First-principles data

formula  space group  system  method  remark  result
β-Si<sub>3</sub>N<sub>4</sub>  -  Hf<sub>Si</sub>-V<sub>N</sub> complex, charge -2, spin 1/2, on the N site with 3 Si at a mean 1.74 Å, about Cs symmetry, nucleus: Hf with 3 N at 2.06 to 2.07 Å, part of the defect and with the most spin  DD-PBE0 on HSE06 geometries  -  net spin on the atom (in its Voronoi cell) 0.456 electrons
monoclinic ZrO2  P21/c  Cl on O's site next to Ga on Zr's site, charge -1, spin 1/2, on the O site with 3 Zr at a mean 2.09 Å, about C1 symmetry, nucleus: Zr with 7 O at 2.05 to 2.30 Å, 3.29 Å from the atom with the most spin  DD-PBE0 on HSE06 geometries  this charge is never the stable one  net spin on the atom (in its Voronoi cell) 0.041 electrons
aqueous reaction H2O + H16GeO2Si9 (SMILES [OH][Ge]1([OH])[SiH]2[SiH2][SiH]3[SiH2][SiH]([SiH2]2)[SiH2][SiH]1[SiH2]3) → H18GeO3Si9 (SMILES [OH][Ge]([OH])([OH])[SiH]1[SiH2][SiH]2[SiH2][SiH2][SiH2][SiH]([SiH2]2)[SiH2]1)  -  purely implicit solvation in pure water, undissociated molecules at 1 M  ωB97M-V/SMD//B3LYP-D4  checked against only a few measurements  Gibbs energy of reaction at 25 °C 0.7 kJ/mol; electronic energy of reaction -22.4 kJ/mol
c-In<sub>2</sub>O<sub>3</sub>  -  Zr<sub>In</sub>-O<sub>i</sub> complex, charge 0, spin 1/2, on the In site with 6 O at a mean 2.19 Å, about C1 symmetry, nucleus: Zr with 7 O at 2.01 to 2.23 Å, part of the defect, 2.01 Å from the atom with the most spin  r²SCAN on HSE06 geometries  this charge is never the stable one  quadrupole coupling eQVzz/h of ⁹¹Zr 41.8 MHz; net spin on the atom (in its Voronoi cell) -0.020 electrons